Task: estimate the transition-state theory on rev-vdW-DF2//r2SCAN+rVV10 (no better than guessing on published processes) result for the initial uptake of HfCl4 after the inhibitor N,N-dimethylaniline (100 Pa; a full layer wherever it stays) on bare W(110) vs. amorphous Si3N4, NH2 and NH densities 4.3 and 4.3 nm⁻² (precursor at 10 Pa) (remark: this method missed its lab check on sticking probabilities; first steps on ideal surfaces, not a film's selectivity; one patch of a glass that a learned potential made; the limits are for a further step that takes 1 s or no time; the slab has a lower form; this approach missed its lab check on selectivity; uptake on Si3N4 may be too high; uptake on W(110) may be too low).
Answer: lower limit of log10 of the uptake rate on W(110) over that on Si3N4 (150 °C) -10.2, lower limit of log10 of the uptake rate on W(110) over that on Si3N4 (250 °C) -11.7, lower limit of log10 of the uptake rate on W(110) over that on Si3N4 (350 °C) -12.7, upper limit of log10 of the uptake rate on W(110) over that on Si3N4 (150 °C) 0.0, upper limit of log10 of the uptake rate on W(110) over that on Si3N4 (250 °C) -0.2 and upper limit of log10 of the uptake rate on W(110) over that on Si3N4 (350 °C) -0.6